bare a-Al2O3 surface, surface O atom (bonded to 3 Al; 1.3 Å below the adsorbate-free surface's top heavy atom) beside intact adsorbed pyridine, areal coverage of 0.90 per square nanometer by r2SCAN+rVV10 (remark: one small patch, and a learned potential made the glass; a bond of the surface opens) => shortest O-Al bond distance 1.72 Å, max. O-Al bond distance 2.03 Å